1. Nb6AlSn in Pm-3: PBEsol mean density of states in a window of roughly ±0.2 eV centred on EF 1.405 states/eV per atom
2. PtNi6Ge in P-6m2, #187, treated as non-magnetic: rMS-RPBEl mean density of states in a window of roughly ±0.2 eV centred on EF 1.716 states/eV per atom
3. PtLi8 in I4/mmm, #139: BEEF-vdW mean density of states in a window of roughly ±0.2 eV centred on EF 0.397 states/eV per atom
4. Au2CuIn4 in R-3m, #166: PBEsol mean density of states in a window of roughly ±0.2 eV centred on EF 0.382 states/eV per atom
5. AuCu3 in Pmm2: OFR2 mean density of states in a window of roughly ±0.2 eV centred on EF 0.296 states/eV per atom, Fermi-surface average of vF 9.310 10⁵ m/s
6. Fe2PtAu3Ir2 in Pmmm, #47: optB88-vdW mean density of states in a window of roughly ±0.2 eV centred on EF 0.967 states/eV per atom, near-EF spin polarization -47.99 %, largest local magnetic moment (spin contribution) 3.148 μB
7. hcp elemental magnesium in P6_3/mmc, #194, under biaxial strain of +2% in the (0001) plane: TPSS (remark: doubtful) mean density of states in a window of roughly ±0.2 eV centred on EF 0.391 states/eV per atom
8. MgTa4InC2 in P-6m2, on the lattice of MgZr4InC2: vdW-DF-cx mean density of states in a window of roughly ±0.2 eV centred on EF 0.478 states/eV per atom
9. Co3Al4 in I4/mmm, #139, under biaxial strain of +1.5% in the (001) plane: OFR2 mean density of states in a window of roughly ±0.2 eV centred on EF 0.408 states/eV per atom, near-EF spin polarization 0.90 %, largest local magnetic moment (spin contribution) 1.141 μB
10. FeAuSb4 in P2/m, #10: r2SCAN mean density of states in a window of roughly ±0.2 eV centred on EF 0.440 states/eV per atom
11. Zr3CuP in Cmcm: r2SCAN mean density of states in a window of roughly ±0.2 eV centred on EF 0.854 states/eV per atom, VRH shear modulus G 45.49 GPa, Young's modulus E in the Hill approximation 121.1 GPa, νH 0.331, aggregate compressional wave velocity VP 5.385 km/s, polycrystalline transverse sound velocity 2.705 km/s
12. Ba3GaAlSn2 in Imm2, #44: BEEF-vdW mean density of states in a window of roughly ±0.2 eV centred on EF 0.364 states/eV per atom
13. Sr2InBi5 in Cmmm: rMS-RPBEl mean density of states in a window of roughly ±0.2 eV centred on EF 0.619 states/eV per atom
14. Ti4FeAl5 in P4/mmm, #123: LDA mean density of states in a window of roughly ±0.2 eV centred on EF 0.938 states/eV per atom
15. ScIr2Hf in Fm-3m, #225: r2SCAN mean density of states in a window of roughly ±0.2 eV centred on EF 0.761 states/eV per atom, Fermi-surface average of vF 5.091 10⁵ m/s
16. TiTaIrRu5 in Pmm2, #25: SCAN mean density of states in a window of roughly ±0.2 eV centred on EF 1.095 states/eV per atom